Crystal, Case, Method, Remark, net Bader charge of the ruthenium atom in the ground state [e], "Final-state partial charge on Ru from Bader analysis, including the charge of the core hole [e]"
Ru(0001) surface with a monolayer of hydrogen adsorbed at fcc hollow sites, "surface Ru atom (bonded to 2 H and 9 Ru; 0.1 Å below the adsorbate-free surface's top heavy atom) beside reacted NH (turned into NH2 (with H from the slab, on Ru)), coverage 0.99 per nm²", r2SCAN on r2SCAN+rVV10 geometries, other products may be lower, 0.15, -0.16